substitutional C on one Si site 4.5 Å below the Si-terminated IrSi(011) surface, indexed with b < a < c / rev-vdW-DF2 / C z-coordinate relative to the top atoms of the clean slab (positive towards vacuum) -4.70 angstrom / C displacement from the ideal lattice site 0.46 angstrom / closest carbon–iridium contact distance 2.08 angstrom / Bader charge on C -0.47 e / largest host-lattice atomic displacement u_max 0.37 angstrom
transition state for diffusion of C into the stepped Ir(211) surface, C coverage 1.4 atoms/nm², between the most stable surface site and the most stable subsurface site up to 2.15 Å deep / rev-vdW-DF2 / C z-coordinate relative to the top atoms of the clean slab (positive towards vacuum) -0.60 angstrom / closest carbon–iridium contact distance 1.84 angstrom / Bader charge on C -0.38 e
substitutional C at the Si site 3.8 Å below the Co/Si-terminated CoSi2(110) surface / rev-vdW-DF2 / C z-coordinate relative to the top atoms of the clean slab (positive towards vacuum) -4.25 angstrom / C displacement from the ideal lattice site 0.55 angstrom / closest carbon–cobalt contact distance 1.87 angstrom / Bader charge on C -0.78 e / largest host-lattice atomic displacement u_max 0.99 angstrom
C in place of one Al atom 4.2 Å below the Al/Ru-terminated RuAl(110) surface, C relaxes off the site / rev-vdW-DF2 / C z-coordinate relative to the top atoms of the clean slab (positive towards vacuum) -3.43 angstrom / C displacement from the ideal lattice site 1.15 angstrom / closest carbon–ruthenium contact distance 2.02 angstrom / closest carbon–aluminum contact distance 2.12 angstrom / Bader charge on C -0.85 e / largest host-lattice atomic displacement u_max 0.29 angstrom